Calculated properties

polar o-phase (Pca21) HfO2 containing uncompensated O vacancies at a site concentration of 6.25% (stress-free, Hf32O60 cell, uniform polarization reversal through the tetragonal structure) was studied in r²SCAN (remark: not checked against measurements), where its switching barrier equals 73.0 meV per formula unit, its energy of the reversed state relative to the start, with the dopants left in place equals 0.1 meV per formula unit and its spontaneous polarization (half the charge switched along c) equals 54.4 μC/cm². Within PBEsol with a finer k-mesh on r²SCAN+rVV10 geometries, a shorted capacitor of tetragonal (P4mm) BaTiO3 (001) between V(001) electrodes (16 cation planes thick, ending in TiO2 below and BaO above, bcc V strained to fit the film, abrupt single-domain model, polarized away from the top interface) (remark: the same calculation in HSE06 missed its lab check; the electrode is strained by up to 5.9%; carriers spilled into the film in r2SCAN+rVV10, so barriers and fields reflect a pinned band edge, not the interface) is found to have an electron barrier (interface that the polarization points away from) of -0.39 eV, an electron barrier (interface that the polarization points toward) of 0.01 eV, a hole barrier (interface that the polarization points away from) of 2.21 eV and a hole barrier (interface that the polarization points toward) of 1.82 eV. The reaction Si-Si + NH3 → Si-NH2 + H-Si of one molecule with one Si-Si bond in amorphous hydrogenated silicon with 10 at.% hydrogen content (simulated as H12Si108) (at one 2.33 Å bond picked as typical, with the attacked Si bonded to 4 Si, and the leaving Si to 4 Si at angles of 98°, 99° and 102° to the bond) was studied in PBE0-D3(BJ) on r²SCAN+rVV10 geometries (remark: a learned potential made the glass), where its calculated gap of the cell at Γ (before the molecule comes) equals 2.23 eV, its calculated gap of the cell at Γ (with the molecule beside it, before it reacts) equals 2.23 eV, its calculated gap of the cell at Γ (at the transition state) equals 1.85 eV and its calculated gap of the cell at Γ (in the product) equals 2.10 eV. P42/nmc-phase Hf0.5Zr0.5O2 with 6.25% La cation substitution, charge-compensated by vacancies on 1.56% of O sites, plus uncompensated vacancies on another 3.12% of O sites (stress-free, one quasi-random Hf15Zr15La2O61 cell) was studied in r²SCAN+rVV10 (remark: this method missed its lab check; the tetragonal cell is distorted, and is tetragonal only on average), where its mean static permittivity (at fixed strain) equals 33.9, its lowest principal static permittivity (at fixed strain) equals 23.1, its middle principal static permittivity (at fixed strain) equals 35.9 and its highest principal static permittivity (at fixed strain) equals 42.8. O migration by the interstitial mechanism in Ni (Fm-3m) (ferromagnetic, under 1 bar of O2, as if the solution stayed dilute and no compound formed) was studied in PBEsol + harmonic transition-state theory on rescaled RPBE geometries and vibrations (remark: the same calculation in RPBE missed its lab check on diffusivities), where its log10 of the permeability in atoms/(m s) (100 °C) equals 0.5, its log10 of the permeability in atoms/(m s) (400 °C) equals 8.3 and its log10 of the permeability in atoms/(m s) (800 °C) equals 11.9. Within r²SCAN, a Ga atom (neighbours O at 1.81, 1.85, 1.87 and 1.87 Å; nearest metal Zn at 2.80 Å; 2.29 Å from the defect) at an O vacancy (charge +2; the missing O was bonded to 2 In, 1 Ga and 1 Zn; nearest metals In at 2.0 Å, Zn at 2.1 Å, Ga at 2.3 Å, In at 2.8 Å and In at 2.8 Å) in a-InGaZnO4 (cooling rate 3 K/ps) (remark: not checked against measurements; a learned potential made the glass; includes a lasting rearrangement of the glass; without the cell's charged background, about 0.2 eV higher per unit of positive charge; with the core hole its sign may differ) is found to have an initial-state Ga 1s binding-energy shift (relative to its element's mean in the defect-free film) of 0.03 eV and an initial-state Ga 1s binding-energy shift (relative to the same atom without the defect) of 0.41 eV. a 2-atom ruthenium nucleus on clean TiN(111) (Ti-terminated) (lowest form found, unreacted with the surface) was studied in r²SCAN+rVV10 (remark: this method missed its lab check; the program warned about an electronic state; the slab's magnetism may be an artefact), where its binding energy per atom against isolated adatoms (positive if bound) equals 0.01 eV and its energy to detach one atom as an isolated adatom equals 0.02 eV. the gas-phase dissociation Ru(allyl)Br(CO)⁻ → Ru(allyl)Br⁻ + CO was studied in ωB97M-V//ωB97X-D3(BJ) (remark: not checked against measurements; far from the other functionals), where its dissociation energy at 0 K equals 1.80 eV. Within HSE06 on r²SCAN geometries, an ordered alloy with Sc substituting for 1 of 4 Ga atoms in GaN (P6_3mc, No. 186) (wurtzite structure, neutral Ga3ScN4 cell of symmetry P3m1, Sc fills whole (0001) planes, in tension along [0001], other stresses relaxed) (remark: on a coarse k-mesh that may miss the band edges) is found to have a band gap (from the highest filled to the lowest empty level, so zero if the guest adds carriers, at r2SCAN's highest stress) of 2.11 eV. The reaction [C5HF6O2]* + HfCp(NMe2)3 → NMe2* + [C5HF6O2]Hf(C5H5)(NMe2)2* (HfCp(NMe2)3 = (cyclopentadienyl)tris(dimethylamido)hafnium) at a full inhibitor layer of hexafluoroacetylacetone (enol) (bound by Hhfac → C5HO2F6* + ½ H2; 2.7 per nm²) on clean Cu(111) surface (1.48 nm² cell, gas at 10 Pa) was studied in transition-state theory on r²SCAN+rVV10 (remark: not checked against measurements; from a constrained structure, not a true saddle; with estimated vibrations), where its log10 of the prefactor of the reaction from the adsorbed state in s⁻¹ (250 °C) equals 12.7 and its log10 of the rate constant of the reaction from the adsorbed state in s⁻¹ (250 °C) equals -8.4. A Zn atom (bonded to 4 O; 2.72 Å from the defect) at interstitial H (charge -1; as H on metal; nearest metals Ga at 1.7 Å, In at 1.9 Å, Zn at 2.7 Å, In at 3.1 Å and Zn at 3.2 Å) in amorphous indium gallium zinc oxide with an atomic ratio of In:Ga:Zn = 1:1:2 was studied in HSE06 on r²SCAN geometries (remark: such values missed their lab check; a learned potential made the glass; usually not the lowest form at this charge), where its quadrupole coupling C_Q of ⁶⁷Zn equals 19.4 MHz. An interstitial iron atom (Fe_i) in α-quartz SiO2 (charge +2, spin 2, about C1 symmetry, nucleus: O with 2 Si at 1.65 to 1.68 Å and 1 Fe at 2.21 Å, 2.21 Å from the atom with the most spin) was studied in HSE, where its net p spin on the atom (in its PAW sphere) equals 0.021 electrons.